HISS predicts that a Si dangling-bond center (•Si≡N3) with its Si replaced by As near the interface between SiO₂ and the underlying Si₃N₄ (6.8 Å into the a-Si₃N₄ from interface 1) (remark: one site in one model; a metastable level in HSE06; the glass itself may hold the carrier; the same calculation in HSE06 missed its lab check) has a thermodynamic charge-state transition energy (+1/0) measured from the valence band top of amorphous Si₃N₄ of 0.55 eV.